First-principles data

Within rev-vdW-DF2, the band of the O-H stretch of hydrogen-bonded OH bonded to two Al (2 modes per cell) at the reacting site after the step O-SiMe3* + TiCl4 → O-TiCl3* + SiMe3Cl (earlier: SiMe3(NMe2) binds at O-H and loses NMe2 as HNMe2) on hydroxylated α-Al2O3(0001), with 15.3 bridging OH per nm² (1.4 nm² cell) (remark: not checked against measurements; the product may have lower forms) is found to have an I_IR per cell (E ⊥ surface) of 78 km/mol. The band of the scissor of SiH2 bonded to N and O (one mode per cell) at the reacting site before the step O-H* + O-SiH2(NHtBu)* → (O)2SiH2* + tBuNH2 (earlier: SiH2(NHtBu)2 binds at O-H and loses NHtBu as tBuNH2) on a-InGaZnO₄ terminated by OH at an areal density of 6.9 nm⁻² (cell covering 1.2 square nanometres) was studied in DFT-PBEsol (remark: not checked against measurements; one small patch, and a learned potential made the glass; rough, from few k-points), where its IR band intensity per simulation cell (sum over both field directions parallel to the surface) equals 140 km/mol. The band of the scissor of CH2 bonded to C and N (mixed with the antisymmetric deformation of CH3 bonded to C; 2 modes per cell) at the reacting site after the step N-H* + Hf(NEtMe)4 → N-Hf(NEtMe)3* + HNEtMe on silicon (100)-(2×1) surface with one NH₂ group and one hydrogen atom per dimer and the groups lined up on one side of the row (cell covering 1.2 square nanometres) was studied in r2SCAN+rVV10 (remark: not checked against measurements; the product may have lower forms), where its I_IR per cell (E ⊥ surface) equals 4.3 km/mol. Within DFT-PBEsol, the band of the O-H stretch of OH bonded to Si (the higher in wavenumber of 2 such; one mode per cell) at the reacting site after the step O-HfCl3* + Me2NNH2 → O-HfCl2(NHNMe2)* + HCl (earlier: HfCl4 binds at O-H and loses Cl as HCl) on α-cristobalite SiO₂(101) with a single-silanol density of 4.9 nm⁻² (cell covering 1.6 square nanometres) (remark: not checked against measurements; the product may have lower forms; rough, from few k-points) is found to have an IR band intensity per simulation cell (sum over both field directions parallel to the surface) of 23 km/mol. Within rev-vdW-DF2, the band of the symmetric C-H stretch of CH3 bonded to N (the higher in wavenumber of 2 such; one mode per cell) at the reacting site after the step N-H* + Hf(NMe2)4 → N-Hf(NMe2)3* + HNMe2 on amorphous Si3N4 with 4.3 NH2 and 4.3 NH per nm² (1.2 nm² cell) (remark: not checked against measurements; one small patch, and a learned potential made the glass; the product may have lower forms) is found to have an I_IR per cell (E ⊥ surface) of 20 km/mol. Within r2SCAN+rVV10, the band of the bend of OH bonded to two Hf (the highest in wavenumber of 4 such; 3 modes per cell) at the reacting site before the step O-H* + (O)2HfCl2* → (O)3HfCl* + HCl (earlier: HfCl4 binds at O-H and loses Cl as HCl, then the grafted group loses Cl as HCl to another O-H; one surface proton had also moved) on hydroxylated monoclinic HfO2(001), with 7.6 bridging OH per nm² (1.1 nm² cell) (remark: not checked against measurements) is found to have an I_IR per cell (E ⊥ surface) of 0.5 km/mol.